First-principles data

[Sc(C4H3O6)(H2O)4] in aqueous solution, distorted capped trigonal prismatic, singlet, ligand bound by 1 alcohol O and 2 carboxyl O, protonated at alcohol O; ligand, in any protonation state: L-tartrate
functional: B3LYP-D4/C-PCM with no outer waters
Sc–O_alcohol distance to the ligand: 2.000 Å
bond distance from scandium to the nearest carboxyl oxygen of the ligand: 2.122 Å
max r(Sc–O) for bound carboxyl O: 2.164 Å
d_min(Sc–OH2): 2.232 Å
d_max(Sc–OH2): 2.294 Å